{"compound": "clean W(110)", "system": "bis(cyclopentadienyl)dihydridomolybdenum adsorbed on a full inhibitor layer of acetic acid (bound by AcOH → C2H3O2* + ½ H2; 7.4 per nm²), in-plane cell area 1.48 nm², pressure of the gas 10 Pa", "method": "transition-state theory on optB88-vdW//r2SCAN+rVV10", "remark": "not checked against measurements; with estimated vibrations", "log10 of the equilibrium site occupancy (fraction of sites) by the intact molecule at 250 °C, neglecting reactions": -8.1}
{"compound": "amorphous Si3N4 with 4.3 F and 4.3 NH per nm²", "system": "MoCl5 adsorbed, 1.16 nm² cell, gas at 10 Pa", "method": "transition-state theory on optB88-vdW//r2SCAN+rVV10", "remark": "not checked against measurements; one patch of a glass that a learned potential made; the slab has a lower form", "log10 of the equilibrium site occupancy (fraction of sites) by the intact molecule at 250 °C, neglecting reactions": -4.7}